Calculated properties

With DFT-HSE06, we obtain for the complex formed by substitutional nitrogen and substitutional magnesium in cubic diamond (carbon) (in its lowest form at each charge) a relaxation volume (charge state -1, electron reservoir at the VBM) of 10.0 Å3, an Ω_rel for q = -1 with E_F at the conduction-band minimum of 9.2 Å3, a rate of change of the formation energy with equibiaxial tensile strain in (001), charge -1, Fermi level at the top of the valence band of -518 meV/%, a minimum ∂E_form/∂ε over orientations, uniaxial tension along [110] with lateral relaxation, charge state -1, Fermi level at E_v of -259 meV/% and a formation energy change per unit tensile strain under [110] uniaxial stress, highest value over orientations, q = -1, E_F at the valence band maximum of -253 meV/%. Calculations on the aqueous [Pt(NH₃)₂(OH)₄] complex (octahedral, singlet) with B3LYP-D4/C-PCM with 12 explicit outer waters yield an average Pt–NH3 bond length of 2.064 Å, a mean bond length ⟨Pt–OH⟩ of 2.025 Å, a no. of H-bonds donated to outer H₂O of 8 and a number of HOH···solute hydrogen bonds from the outer waters of 8. Calculations on a 5-layer stack of InSe in AbbA BccB CaaC AbbA CaaC stacking (sites lettered from the bottom, anions in capitals) with HSE06 on r2SCAN+rVV10 geometries (remark: not checked against measurements) yield a computed VBM–CBM gap of 1.4 eV. With CCSD(T)//ωB97X-D3(BJ), we obtain for the gas-phase dissociative electron attachment e⁻ + Hf(NH2)3(NMe2) → Hf(NH2)2(NMe2) + NH2⁻ (remark: not checked against measurements) a thermochemical threshold E_th(0 K) of 3.82 eV.